rev-vdW-DF2 run on ZrSnTe (#129) finished: ρ = 7.68 g cm⁻³, formation energy with respect to competing phases = -52 meV atom⁻¹, density of states at the Fermi energy = 0.24 per eV per atom [lab value: density 7.826 g/cm³ (tetragonal, calculated from X-ray cell)]
derived from G₀W₀@r2SCAN (with r2SCAN's spin-orbit coupling added) run on MgIn2SnP4 (I-42m) finished: computed abs(Eg(G0W0+SOC) − 1.7 eV) = 0.18 eV